baddeleyite-type HfO2, N-on-O substitution adjacent to a vacant O site, charge 0, spin 1/2, on the O site with 4 Hf at a mean 2.20 Å and the O site with 3 Hf at a mean 2.08 Å, about C1 symmetry, nucleus: Hf with 7 O at 2.05 to 2.25 Å, 3.37 Å from the atom with the most spin by r2SCAN on HSE06 geometries (remark: hardly checked against measurements for such a metal; the orbital term is left out, and may be large; the isotropic part lacks core polarization) => isotropic component of the ¹⁷⁷Hf hyperfine tensor 17.3 MHz, dipolar ¹⁷⁷Hf hyperfine coupling constant T (A∥ = a_iso + 2T) 0.43 MHz